Computed values

GaSb (space group P3m1), neutral Ga vacancy, 36-atom cell, Sb-rich; r2SCAN (remark: doubtful); defect formation energy: 1.82 eV
WMoTe4 (space group P-6m2), neutral Mo vacancy, 24-atom cell, from the pure elements; rev-vdW-DF2; defect formation energy: 3.05 eV
β-tin elemental silicon, neutral vacancy (VSi), supercell size: 32 atoms, reference: pure elements; PBEsol; defect formation energy: 1.12 eV [experiment: Si (Fd-3m): vacancy formation energy 4 eV (high-purity bulk, sealed in hydrogen atmosphere)]
γ-GaSe (space group R3m), neutral Se interstitial, under +2% of biaxial strain in the (0001) plane, 64-atom cell, Se-rich; PBE+D3(BJ); defect formation energy: 0.74 eV
PbSnSSe (space group R3m), neutral Se vacancy, 28-atom cell, from the pure elements; PBEsol; defect formation energy: 2.17 eV
ordered W0.25Mo0.75Se0.5Te1.5 (space group P3m1, No. 156), neutral antisite selenium on the tellurium sublattice (SeTe) (site 5 of 6), supercell size: 36 atoms, reference: pure elements; rev-vdW-DF2 (remark: doubtful: it includes the strain energy of another functional's geometry); defect formation energy: -0.71 eV
SnSi4CGe4 (space group Cm, No. 8), neutral vacant silicon site (VSi) (site 4 of 4), supercell size: 30 atoms, reference: pure elements; PBEsol; defect formation energy: 1.47 eV
SiO2 (silicon(IV) oxide) (space group C2, No. 5), neutral vacant silicon site (VSi) (site 2 of 3), 24-atom simulation cell, O-rich chemical potentials; PBE; defect formation energy: 7.59 eV
ordered Mg0.8Zn0.2S (space group C2/m, No. 12), neutral vacant sulfur site (VS) (next to 5 Mg and 1 Zn), supercell size: 30 atoms, reference: pure elements; PBE+D3(BJ) (remark: doubtful: it includes the strain energy of another functional's geometry); defect formation energy: 4.02 eV
ordered Sc0.8In0.2N (space group C2/m, No. 12), neutral vacant nitrogen site (VN) (next to 2 In and 4 Sc), supercell size: 30 atoms, reference: pure elements; PET-OMat-S (machine-learned potential); defect formation energy: 2.31 eV
Al8MoTi3 (space group Imm2, No. 44), neutral vacant aluminum site (VAl) (site 4 of 8), supercell size: 24 atoms, reference: pure elements; LDA (remark: doubtful: it includes the strain energy of another functional's geometry); defect formation energy: 2.40 eV
SiGe (space group P3m1), neutral Ge-on-Si antisite (site 1 of 4), 32-atom cell, Ge-rich; PBE (remark: doubtful: it includes the strain energy of another functional's geometry); defect formation energy: 0.18 eV
Sc2Ge2Te5 (space group P-3m1), neutral Te-on-Sc antisite, 36-atom cell, from the pure elements; LDA (remark: doubtful: it includes the strain energy of another functional's geometry); defect formation energy: 3.13 eV
SnSSe (space group P3m1, No. 156), neutral vacant sulfur site (VS) (site 2 of 2), supercell size: 24 atoms, reference: pure elements; revPBE+D3(BJ); defect formation energy: 1.85 eV
WMo3S7Te (space group P3m1), neutral H interstitial, 36-atom cell, from the pure elements; r2SCAN+D3(BJ); defect formation energy: 0.87 eV
ordered GaTe0.25Se0.75 (space group P3m1, No. 156), neutral native gallium interstitial (Ga_i), supercell size: 32 atoms, reference: pure elements; r2SCAN+D4 (remark: doubtful: it includes the strain energy of another functional's geometry); defect formation energy: 1.97 eV
ordered Cd0.4Zn0.6S0.6Te0.4 (space group R3m, No. 160), neutral vacant zinc site (VZn) (site 2 of 3), supercell size: 30 atoms, reference: pure elements; PBEsol; defect formation energy: 3.04 eV
beta-CdH2O2, neutral vacant cadmium site (VCd), supercell size: 30 atoms, reference: pure elements; r2SCAN+rVV10; defect formation energy: 6.25 eV
anatase hafnium(IV) oxide, neutral vacant hafnium site (VHf), 30-atom simulation cell, O-rich chemical potentials; SevenNet-l3i5+D3(BJ) (machine-learned potential); defect formation energy: 6.87 eV
Co3Fe2 (space group I4/mmm, No. 139), neutral vacant cobalt site (VCo) (14-fold site), 25-atom simulation cell, Fe-rich chemical potentials; MACE-MPA-0 (machine-learned potential); defect formation energy: 1.49 eV
Ti2PbSrO6 (space group Pmm2, No. 25), neutral native oxygen interstitial (O_i), supercell size: 30 atoms, reference: pure elements; MACE-MPA-0 (machine-learned potential); defect formation energy: 0.89 eV
NbTi3C2 (space group Imm2, No. 44), neutral vacant titanium site (VTi) (site 3 of 3), supercell size: 24 atoms, reference: pure elements; PET-OMAD-S (machine-learned potential); defect formation energy: 4.68 eV
Zr2GeSiO8 (space group I-4), neutral O vacancy (next to 1 Si), 24-atom cell, from the pure elements; PBEsol; defect formation energy: 5.73 eV
GeSiCSn (space group P3m1, No. 156), neutral vacant tin site (VSn) (site 2 of 3), supercell size: 36 atoms, reference: pure elements; SCAN (remark: doubtful: it includes the strain energy of another functional's geometry); defect formation energy: -1.57 eV
PbSnSe2 (space group R-3m), neutral Se interstitial, 28-atom cell, from the pure elements; LDA (remark: doubtful); defect formation energy: 1.92 eV
Al6CuPt2 (space group P-3m1, No. 164), neutral native copper interstitial (Cu_i), supercell size: 36 atoms, reference: pure elements; r2SCAN; defect formation energy: -0.32 eV
ordered Hf0.5Zr0.25Ti0.25O2 (space group Pm, No. 6), neutral interstitial lithium (Li_i), supercell size: 24 atoms, reference: pure elements; MACE-MPA-0 (machine-learned potential); defect formation energy: -1.96 eV
ordered Cd0.5Hg0.5S0.5Se0.5 (space group R3m, No. 160), neutral antisite mercury on the sulfur sublattice (HgS), supercell size: 28 atoms, reference: pure elements; PBEsol; defect formation energy: 2.97 eV
CuAu-ordered GaP0.5As0.5, neutral vacant arsenic site (VAs), supercell size: 32 atoms, reference: pure elements; PBE (remark: doubtful: it includes the strain energy of another functional's geometry); defect formation energy: 2.50 eV
Zn4Cd2Se3Te3 (space group P3m1, No. 156), neutral vacant zinc site (VZn) (site 2 of 4), supercell size: 36 atoms, reference: pure elements; SevenNet-l3i5 (machine-learned potential); defect formation energy: 2.13 eV
W3NbTe8 (space group Pm, No. 6), neutral vacant tellurium site (VTe) (site 8 of 8), supercell size: 24 atoms, reference: pure elements; MACE-MPA-0 (machine-learned potential) (remark: doubtful: it includes the strain energy of another functional's geometry); defect formation energy: 1.69 eV
ordered MoS0.5SeTe0.5 (space group P3m1, No. 156), neutral antisite selenium on the tellurium sublattice (SeTe), supercell size: 24 atoms, reference: pure elements; PBEsol (remark: doubtful: it includes the strain energy of another functional's geometry); defect formation energy: -0.96 eV